cyclo[CH$_{2}$CH$_{2}$CH$_{2}$CH$_{2}$CH]* on Si-terminated Mo$_{5}$Si$_{3}$(110) was studied in r2SCAN+rVV10//rev-vdW-DF2 (remark: the same calculation in rev-vdW-DF2 missed its lab check), where its formation energy relative to CH$_{4}$(g) and H$_{2}$(g) equals 3.77 eV.